We ran DFT-PBEsol on ordered Ta0.5Nb2.5Se12I (Cccm) and found that its density is 5.516 g/cm³, its mean distance to the nearest neighbour is 2.481 Å, its lattice constant a is 13.29 Å, its lattice constant b is 13.30 Å, its lattice constant c is 19.04 Å and its mean distance from Nb to its 8 nearest neighbours is 2.651 Å.
When germanium diselenide (P4_12_12) is calculated with hybrid DFT (HSE06), the density is 4.512 g/cm³, the mean distance to the nearest neighbour is 2.347 Å, the lattice constant a is 6.236 Å, the lattice constant c is 8.729 Å and the mean distance from Se to its 2 nearest neighbours is 2.372 Å. In experiments on GeSe2 (layered, α-GeS2 type, P21/c), the density is 4.39 g/cm³.
We ran DFT (r2SCAN) on ordered SrPbSi0.25Ge0.75 (Pm) and found that its density is 6.703 g/cm³, its mean distance to the nearest neighbour is 3.073 Å, its lattice constant a is 7.710 Å, its lattice constant b is 4.621 Å, its lattice constant c is 9.912 Å and its β of the conventional cell is 90.17 °.
When ZrGeSSe3 (P1) is calculated with rev-vdW-DF2, the density is 4.878 g/cm³, the mean distance to the nearest neighbour is 2.483 Å, the lattice constant a is 6.657 Å, the lattice constant b is 7.204 Å, the lattice constant c is 7.499 Å and the mean distance from Zr to its 6 nearest neighbours is 2.671 Å.
We ran hybrid DFT (HSE06) on Zn6S2TeSe3 (P1) and found that its density is 4.959 g/cm³, its mean distance to the nearest neighbour is 2.408 Å, its lattice constant a is 6.948 Å, its lattice constant b is 6.960 Å, its lattice constant c is 6.960 Å and its mean distance from Se to its 4 nearest neighbours is 2.475 Å.
We ran DFT-PBEsol on Li8SrCaBi4 (P2/m) and found that its density is 5.175 g/cm³, its mean distance to the nearest neighbour is 2.883 Å, its lattice constant a is 8.255 Å, its lattice constant b is 4.768 Å, its lattice constant c is 8.753 Å and its β of the conventional cell is 108.3 °.
We ran hybrid DFT (HSE06) on Mg2Cd4Se3S2Te (Cm) and found that its density is 4.596 g/cm³, its mean distance to the nearest neighbour is 2.570 Å, its lattice constant a is 22.24 Å, its lattice constant b is 4.291 Å, its lattice constant c is 7.444 Å and its β of the conventional cell is 109.5 °.
We ran r²SCAN+D3(BJ) on Hf4ZrSSe9 (Cm) and found that its density is 6.874 g/cm³, its mean distance to the nearest neighbour is 2.636 Å, its lattice constant a is 32.37 Å, its lattice constant b is 3.743 Å, its lattice constant c is 6.172 Å and its β of the conventional cell is 90.13 °.
We ran r²SCAN+D3(BJ) on InAl2Ga3Te3Se3 (Cm) and found that its density is 4.794 g/cm³, its mean distance to the nearest neighbour is 2.511 Å, its lattice constant a is 17.29 Å, its lattice constant b is 3.954 Å, its lattice constant c is 10.44 Å and its β of the conventional cell is 104.4 °.
We ran hybrid DFT (HSE06) on strontium chromate (Imma) and found that its density is 3.638 g/cm³, its mean distance to the nearest neighbour is 1.782 Å, its lattice constant a is 5.703 Å, its lattice constant b is 8.270 Å, its lattice constant c is 7.884 Å and its mean distance from Sr to its 6 nearest neighbours is 2.560 Å. When SrCrO4 (monoclinic, P21/c) is measured, the density is 3.895 g/cm³ (288 K).
We ran DFT (r2SCAN) on NbPtCu2Ni2 (Imm2) and found that its density is 11.79 g/cm³, its mean distance to the nearest neighbour is 2.483 Å, its lattice constant a is 4.720 Å, its lattice constant b is 4.763 Å, its lattice constant c is 6.670 Å and its mean distance from Cu to its 6 nearest neighbours is 2.363 Å.
When Pd10CdNi (C2/m) is calculated with DFT (r2SCAN), the density is 11.40 g/cm³, the mean distance to the nearest neighbour is 2.710 Å, the lattice constant a is 9.146 Å, the lattice constant b is 8.303 Å, the lattice constant c is 4.807 Å and the β of the conventional cell is 99.66 °.
We ran DFT (r2SCAN) on Ta2MoWIr6Co6 (Imm2) (remark: doubtful: the cells may be in different spin or electronic states, so their differences needn't come from the stated change) and found that its density is 16.85 g/cm³, its mean distance to the nearest neighbour is 2.562 Å, its mean distance from W to its 12 nearest neighbours is 2.664 Å and its mean distance from Mo to its 12 nearest neighbours is 2.664 Å.
We ran rev-vdW-DF2 on NbSn2ReSe8 (Cm) and found that its density is 6.718 g/cm³, its mean distance to the nearest neighbour is 2.593 Å, its lattice constant a is 12.25 Å, its lattice constant b is 3.520 Å, its lattice constant c is 13.46 Å and its β of the conventional cell is 101.9 °.
We ran DFT (r2SCAN) on ordered Ta0.25Nb0.75Ru (I4/mmm) and found that its density is 11.37 g/cm³, its mean distance to the nearest neighbour is 2.743 Å, its lattice constant a is 6.103 Å, its lattice constant c is 6.776 Å, its mean distance from Ta to its 14 nearest neighbours is 2.924 Å and its mean distance from Nb to its 14 nearest neighbours is 2.924 Å.
When Ti2RhPtCuAgAl2 (I-4) is calculated with DFT (r2SCAN), the density is 8.727 g/cm³, the mean distance to the nearest neighbour is 2.640 Å, the lattice constant a is 6.194 Å, the lattice constant c is 12.28 Å, the mean distance from Cu to its 8 nearest neighbours is 2.635 Å and the mean distance from Ag to its 8 nearest neighbours is 2.715 Å.